Calculated properties

crystal & system & functional & remark & median energy of metastable sites above the most stable site [eV] \\
\hline
single F atom inserted into amorphous TiN & averaged over cells & r2SCAN on a learned potential's geometries & a learned potential made the glass; too high, as those sites weren't relaxed in DFT & 2.77 \\